{"formula": "Fm-3m BaTe(100) on F-43m InP(110)", "xc": "r2SCAN+rVV10", "work of separation [J m⁻²]": 0.374, "minimum interfacial distance [Å]": 3.04, "interface dipole barrier [eV]": -1.08}
{"formula": "F-43m AlSb(100) on a Fm-3m KCl(100) substrate", "xc": "r2SCAN+rVV10", "work of separation [J m⁻²]": 0.356, "minimum interfacial distance [Å]": 2.43, "interface dipole barrier [eV]": 2.12}
{"formula": "P63/mmc Hf(10-11) on Pm-3m ScPt3(110), fit 2", "xc": "r2SCAN+rVV10", "work of separation [J m⁻²]": 5.85, "minimum interfacial distance [Å]": 2.59, "ΔΦ (Hf relative to ScPt3) [eV]": -0.755}
{"formula": "F-43m ZnS(110) on a Fm-3m MgSe(100) substrate, fit 2", "xc": "r2SCAN+rVV10", "work of separation [J m⁻²]": 0.272, "minimum interfacial distance [Å]": 2.60, "interface dipole barrier [eV]": 0.846}
{"formula": "Fm-3m Pt(111) on Fd-3m Bi2Ru2O7(111)", "xc": "r2SCAN+rVV10", "work of separation [J m⁻²]": 2.02, "minimum interfacial distance [Å]": 2.12, "ΔΦ (Pt relative to Bi2Ru2O7) [eV]": 2.17}
{"formula": "F-43m CuBr(110) on Fd-3m Si(110)", "xc": "r2SCAN+rVV10", "work of separation [J m⁻²]": 1.35, "minimum interfacial distance [Å]": 2.20, "interface dipole barrier [eV]": -0.489}
{"formula": "Pm-3m TmTl(100) on a Fm-3m LiCl(100) substrate, fit 2", "xc": "r2SCAN+rVV10", "remark": "this method failed a lab check: work of separation", "work of separation [J m⁻²]": 0.901}
{"formula": "P42/mnm RuO2(101) on P63/mmc Be(10-10)", "xc": "r2SCAN+rVV10", "work of separation [J m⁻²]": 3.65, "minimum interfacial distance [Å]": 1.54, "ΔΦ (RuO2 relative to Be) [eV]": 0.796}
{"formula": "Fm-3m SrF2(111) on P63mc CdS(0001)A, fit 2", "xc": "r2SCAN+rVV10", "work of separation [J m⁻²]": 0.696, "minimum interfacial distance [Å]": 2.33, "interface dipole barrier [eV]": -0.428}
{"formula": "I4/mmm In(101) on an I4/mmm Ba2ZnN2(110) substrate", "xc": "r2SCAN+rVV10", "remark": "this method failed a lab check: work of separation", "work of separation [J m⁻²]": 0.916}
{"formula": "Fd-3m TiW(110) [bcc (110)] on P42/mnm ZnF2(100)", "xc": "r2SCAN+rVV10", "remark": "this method failed a lab check: work of separation", "work of separation [J m⁻²]": 2.86}
{"formula": "Fm-3m LiCl(100) on a Pnma ScAlO3(001) substrate", "xc": "r2SCAN+rVV10", "work of separation [J m⁻²]": 0.745, "minimum interfacial distance [Å]": 1.89, "interface dipole barrier [eV]": -0.388}
{"formula": "R-3m CaGa2As2(10-14) on a P-3m1 AgScSe2(10-12) substrate", "xc": "r2SCAN+rVV10", "work of separation [J m⁻²]": 1.08, "minimum interfacial distance [Å]": 2.50, "interface dipole barrier [eV]": -0.768}
{"formula": "Fm-3m NaBr(100) on F-43m AlAs(110)", "xc": "r2SCAN+rVV10", "work of separation [J m⁻²]": 0.223, "minimum interfacial distance [Å]": 2.61, "interface dipole barrier [eV]": -0.886}
{"formula": "P63mc ZnO(11-20) on P-43m Cu3TaS4(100)", "xc": "r2SCAN+rVV10", "work of separation [J m⁻²]": 0.801, "minimum interfacial distance [Å]": 1.85, "interface dipole barrier [eV]": -0.0162}
{"formula": "P63/mmc Mg(10-10) on a Pm-3m LuMg(100) substrate", "xc": "r2SCAN+rVV10", "work of separation [J m⁻²]": 1.74, "minimum interfacial distance [Å]": 3.02, "ΔΦ (Mg relative to LuMg) [eV]": 0.369}
{"formula": "BaO-terminated BaZrO3(001) with a Ce(001) overlayer", "xc": "r2SCAN+rVV10", "remark": "this method failed a lab check: a work of adhesion's change between two substrates", "work of separation [J m⁻²]": 0.960, "adhesion work (no more than twice the surface energy of the metal) [J m⁻²]": 0.962, "contact angle (CA) [°]": 110}
{"formula": "P212121 Ag2GeO3(011) on P-4m2 CdZnTe2(100) [zincblende (110)]", "xc": "r2SCAN+rVV10", "work of separation [J m⁻²]": 1.21, "minimum interfacial distance [Å]": 2.21, "interface dipole barrier [eV]": 0.0946}
{"formula": "Fm-3m SrS(100) on F-43m ZnTe(110), fit 2", "xc": "r2SCAN+rVV10", "work of separation [J m⁻²]": 0.425, "minimum interfacial distance [Å]": 2.39, "interface dipole barrier [eV]": -1.51}
{"formula": "Fm-3m LiF(100) on I4/mmm Ca4P2O(001)", "xc": "r2SCAN+rVV10", "work of separation [J m⁻²]": 0.433, "minimum interfacial distance [Å]": 2.55, "interface dipole barrier [eV]": -0.897}
{"formula": "P63/mmc Zr2InN(0001) on a Pnma SrSnO3(001) substrate", "xc": "r2SCAN+rVV10", "remark": "this method failed a lab check: work of separation", "work of separation [J m⁻²]": 4.49}
{"formula": "P63/mmc C(0001) on Fm-3m CdF2(111)", "xc": "r2SCAN+rVV10", "remark": "this method failed a lab check: work of separation", "work of separation [J m⁻²]": 0.326}
{"formula": "Fm-3m MgO(100) on a Pnnm FeAs2(101) substrate", "xc": "r2SCAN+rVV10", "work of separation [J m⁻²]": 0.669, "minimum interfacial distance [Å]": 2.72, "interface dipole barrier [eV]": -1.36}
{"formula": "Fm-3m TaN(100) on Fm-3m Co(100)", "xc": "r2SCAN+rVV10", "work of separation [J m⁻²]": 2.88, "minimum interfacial distance [Å]": 2.22, "ΔΦ (TaN relative to Co) [eV]": -1.26}